Calculated properties

compound, space group, system, functional, remark, result
iridium bismuth oxide IrBi₃O₇, #63, "point defect S(O) (site 2 of 4), 1 in 28", HSE, -, substitution energy 1.62 eV
HfSe₂TaTe₂, #8, "2D form, 1 layer", DFT-LDA, -, density of states within about 0.2 eV of the Fermi level 0.447 states/eV per atom
Cu₃Sn intermetallic, #194, "point defect Au(Sn), 1 in 6", r²SCAN, doubtful, substitution energy -0.16 eV
yttrium scandium selenide YScSe₂, #166, "point defect Cl(Se), 1 in 14", AM05, -, density of states within about 0.4 eV of the Fermi level 0.583 states/eV per atom
PtCu₃ intermetallic, #166, -, MACE-MPA-0 (machine-learned potential), -, volume 13.2 Å³/atom
calcium rhodium germanide CaRhGe₂, #12, "point defect Va(Rh)⁰, 32-atom cell, from the pure elements", GGA-PBEsol, -, formation energy 2.00 eV
nickel vanadium selenide NiV₂Se₆, #12, "2D form, 1 layer", r2SCAN+D3(BJ), -, formation energy -0.51 eV/atom
Pd8Au, I4/mmm, "(100) surface, 4.1 Å film", HSEsol, -, work function 4.63 eV
hafnium triselenide (HfSe₃), #11, "2D form, 3 layers", r2SCAN+D3(BJ), -, electron affinity 4.98 eV
Hf5ZrC2N4, P-3m1, "neutral Hf vacancy (site 1 of 3), 36-atom cell", r²SCAN, -, density of states within about 0.4 eV of the Fermi level 0.181 states/eV per atom
Ca₄O₁₃STa₄, #51, far pair, MACE-MPA-0 (machine-learned potential), -, interaction energy of the pair (negative for attraction) 0.246 eV
gold indium tin antimonide Au₄In₃Sn₃Sb₂, #8, "point defect Va(Sb)⁰ (site 2 of 2), 36-atom cell", GGA-PBEsol, -, density of states within about 0.4 eV of the Fermi level 0.405 states/eV per atom